{"compound": "reaction Ni(CH3CH(CH2)CH3)(tmeda)Cl* → Ni(CH3C(CH2)CH3)(tmeda)Cl* + H* on Al-terminated Ni2Al3(10-11)", "system": "tmeda: tetramethylethylenediamine", "method": "harmonic transition-state theory on RPBE//rev-vdW-DF2", "remark": "further bonds break past the saddle", "log10 k_fwd (s⁻¹) at 200 °C": 3.7, "log10 k_fwd (s⁻¹) at 300 °C": 5.4, "log10 k_fwd (s⁻¹) at 400 °C": 6.6}
{"compound": "SiH₄* → SiH₃* + H* on Si-terminated C54-TiSi₂(111) with preadsorbed CH₃ at 10.3 nm⁻²", "system": "1.36 nm² cell", "method": "harmonic transition-state theory on RPBE//rev-vdW-DF2", "remark": "the surface itself rearranges; the layer has a lower arrangement that the search missed; may include a further rebuilding of the surface; the reactant is unbound in this method, so this means little", "log10 k_fwd (s⁻¹) at 200 °C": -3.7, "log10 k_fwd (s⁻¹) at 300 °C": -1.3, "log10 k_fwd (s⁻¹) at 400 °C": 0.3}
{"compound": "the reaction Ru(acac)3* → Ru(acac)2* + acac* on Al-terminated RuAl(100) precovered with 1.9 CH3CH(CH2)CH3 per nm²", "system": "1.61 nm² cell, acac: acetylacetonate", "method": "harmonic transition-state theory on RPBE//rev-vdW-DF2", "remark": "a lower path may have been missed; no saddle, and the path may rise further; may be too fast, as any rise to the separated fragments isn't counted", "log10 k_fwd (s⁻¹) at 200 °C": 6.8, "log10 k_fwd (s⁻¹) at 300 °C": 7.9, "log10 k_fwd (s⁻¹) at 400 °C": 8.8}
{"compound": "*MoO₂I₂ → *MoOI₂ + *O on Mo(321) predosed with iodine to 5.4 atoms nm⁻²", "system": "1.11 nm² cell", "method": "harmonic transition-state theory on rev-vdW-DF2", "remark": "this method missed its lab check on clean surfaces' barriers; the layer rearranges into a higher form than its reference, and a lower one may exist; the barrier may be far too high, as the path may not begin at the reactant's lowest pose; may be too fast, as any rise to the separated fragments isn't counted", "log10 k_fwd (s⁻¹) at 200 °C": 4.5, "log10 k_fwd (s⁻¹) at 300 °C": 6.0, "log10 k_fwd (s⁻¹) at 400 °C": 7.0}
{"compound": "the reaction Ni(CH2CHCH2)2* → Ni(CH2CHCH2)(CH2CHCH)* + H* on Ni-terminated δ-Ni2Si(100) (axes b < a < c) precovered with 7.6 H per nm²", "system": "1.05 nm² cell", "method": "harmonic transition-state theory on RPBE//rev-vdW-DF2", "remark": "the layer rearranges into a higher form than its reference, and a lower one may exist; may be too fast, as any rise to the separated fragments isn't counted", "log10 k_fwd (s⁻¹) at 200 °C": 3.1, "log10 k_fwd (s⁻¹) at 300 °C": 4.7, "log10 k_fwd (s⁻¹) at 400 °C": 5.8, "log₁₀ of the reaction probability per gas-surface collision at 300 °C, without blocking by the layer": -7.9}
{"compound": "the reaction Al(dmap)I2* → Al(dmap)I* + I* on Al-terminated NiAl(100)", "system": "dmap: 1-dimethylamino-2-propoxide", "method": "harmonic transition-state theory on r2SCAN+rVV10//rev-vdW-DF2", "remark": "the same calculation in rev-vdW-DF2 missed its lab check on barriers; no saddle, as the path falls straight to the products", "log10 k_fwd (s⁻¹) at 200 °C": 12.0, "log10 k_fwd (s⁻¹) at 300 °C": 12.1, "log10 k_fwd (s⁻¹) at 400 °C": 12.2, "log₁₀(k_−1/s⁻¹), reverse step, per site with θ = 1 for each reacting adsorbate, T = 300 °C": 8.7, "log10 of the probability of reaction per surface impingement from the gas at 300 °C": 0.0}
{"compound": "dissociation of adsorbed CH₃OH into adsorbed CH₃O and H on the Ir(111) surface precovered with 1.9 MeCp ligands per nm²", "system": "1.61 nm² cell", "method": "harmonic transition-state theory on rev-vdW-DF2", "remark": "this method missed its lab check on clean surfaces' barriers", "log10 k_fwd (s⁻¹) at 200 °C": 6.4, "log10 k_fwd (s⁻¹) at 300 °C": 7.2, "log10 k_fwd (s⁻¹) at 400 °C": 7.8, "log₁₀(k_−1/s⁻¹), reverse step, per site with θ = 1 for each reacting adsorbate, T = 300 °C": 8.6}
{"compound": "CH₂CCHCCH₂* → CH₂CCHCCH* + H* on Al/Cu-terminated η2-CuAl(001) (axes b < c < a)", "method": "harmonic transition-state theory on rev-vdW-DF2", "remark": "this method missed its lab check on barriers", "log10 k_fwd (s⁻¹) at 200 °C": -0.4, "log10 k_fwd (s⁻¹) at 300 °C": 2.0, "log10 k_fwd (s⁻¹) at 400 °C": 3.7, "log₁₀(k_−1/s⁻¹), reverse step, per site with θ = 1 for each reacting adsorbate, T = 300 °C": 5.7}